Simulation summary

* TaRh2Zn (space group P4/mmm): r²SCAN volume 14.6 Å³/atom
* rhombohedral ordered InAs0.4Sb0.6 (space group #160), (11-20) in-plane biaxial strain of -0.75%: r2SCAN0 calculated smallest direct gap 0.626 eV; vs experiment: unstrained InAs0.4Sb0.6 (alloy, F-43m): optical gap 0.1 eV (298 K, approximate composition of gap minimum; may be raised by Moss-Burstein shift, optical absorption)
* tetragonal InAl2P2Sb (space group #119): HSE calculated band gap 1.64 eV
* monoclinic ordered CaI1.25Cl0.75 (space group #8): r2SCAN+D3(BJ) mean distance from I to its 3 nearest neighbours 3.116 Å, mean distance from Cl to its 3 nearest neighbours 2.772 Å